Calculated properties

Q: What does binary-encounter-Bethe (BEB) theory on G0W0 levels//ωB97X-D3(BJ) give for gaseous Ru(allyl)(CO) (name: (allyl)(carbonyl)ruthenium) (remark: not checked against measurements)?
A: The total electron-impact ionization cross section at 50 eV is 17.9 Å², the total electron-impact ionization cross section at 70 eV is 18.8 Å², the total electron-impact ionization cross section at 100 eV is 18.3 Å², the total electron-impact ionization cross section at 200 eV is 14.7 Å², the total electron-impact ionization cross section at 500 eV is 8.73 Å² and the total electron-impact ionization cross section at 1000 eV is 5.32 Å².

Q: What does binary-encounter-Bethe (BEB) theory on G0W0 levels//ωB97X-D3(BJ) give for gaseous Cr(acac)2 (name: bis(acetylacetonato)chromium) (remark: not checked against measurements)?
A: The total electron-impact ionization cross section at 50 eV is 33.6 Å², the total electron-impact ionization cross section at 70 eV is 36.2 Å², the total electron-impact ionization cross section at 100 eV is 35.9 Å², the total electron-impact ionization cross section at 200 eV is 29.4 Å², the total electron-impact ionization cross section at 500 eV is 17.8 Å² and the total electron-impact ionization cross section at 1000 eV is 10.9 Å².

Q: What does binary-encounter-Bethe (BEB) theory on G0W0 levels//ωB97X-D3(BJ) give for gaseous Rh(thd) (name: (2,2,6,6-tetramethyl-3,5-heptanedionato)rhodium) (remark: not checked against measurements; a ground state's spin is unsure; spin-contaminated)?
A: The total electron-impact ionization cross section at 50 eV is 39.9 Å², the total electron-impact ionization cross section at 70 eV is 42.2 Å², the total electron-impact ionization cross section at 100 eV is 41.1 Å², the total electron-impact ionization cross section at 200 eV is 32.9 Å², the total electron-impact ionization cross section at 500 eV is 19.4 Å² and the total electron-impact ionization cross section at 1000 eV is 11.8 Å².

Q: What does binary-encounter-Bethe (BEB) theory on Hartree-Fock orbitals with an ωB97M-V threshold give for gaseous W(CO)4(py) (name: tetracarbonyl(pyridine)tungsten) (remark: not checked against measurements)?
A: The total electron-impact ionization cross section at 50 eV is 25.3 Å², the total electron-impact ionization cross section at 70 eV is 27.5 Å², the total electron-impact ionization cross section at 100 eV is 27.4 Å², the total electron-impact ionization cross section at 200 eV is 22.6 Å², the total electron-impact ionization cross section at 500 eV is 13.7 Å² and the total electron-impact ionization cross section at 1000 eV is 8.40 Å².

Q: What does binary-encounter-Bethe (BEB) theory on G0W0 levels//ωB97X-D3(BJ) give for gaseous BH(OH2) (name: aquahydridoboron) (remark: not checked against measurements; a structure keeps a stray imaginary mode)?
A: The total electron-impact ionization cross section at 50 eV is 5.99 Å², the total electron-impact ionization cross section at 70 eV is 6.06 Å², the total electron-impact ionization cross section at 100 eV is 5.72 Å², the total electron-impact ionization cross section at 200 eV is 4.41 Å², the total electron-impact ionization cross section at 500 eV is 2.55 Å² and the total electron-impact ionization cross section at 1000 eV is 1.54 Å².